Simulation summary

Formula; Space group; System; Functional; Density of states within about 0.4 eV of the Fermi level [states/eV per atom]
Sn2Si5; P1, No. 1; Ge_Si (site 7 of 10), 1 out of 20; MGGAC; 0.039